First-principles data

Within GGA-PBEsol, Hf$_{i}^{0}$ in HfZr$_{2}$ (P6/mmm, hexagonal) (cell size N$_{atoms}$ = 36) is found to have a density of states within about 0.4 eV of the Fermi level of 0.958 states/eV per atom.
Within r2SCAN+SOC, Y$_{Sc}$ in Sc$_{2}$Ir$_{6}$B (Fm$\bar{3}$m, cubic) (on 1 of 8 sublattice sites) (remark: doubtful) is found to have a density of states within about 0.4 eV of the Fermi level of 0.489 states/eV per atom.
Y$_{Hf}$ (site 2 of 2) in Hf$_{2}$Pt$_{3}$Ni$_{3}$ (P6$_{3}$/mmc, hexagonal) (on 1 of 12 sublattice sites) was studied in r²SCAN, where its density of states within about 0.4 eV of the Fermi level equals 0.385 states/eV per atom.
A neutral Mg-on-Zr antisite (next to 4 Hf and 8 Zr) in MgHfZr6 (P4/mmm) (32-atom cell) was studied in GGA-PBEsol, where its density of states within about 0.4 eV of the Fermi level equals 1.173 states/eV per atom.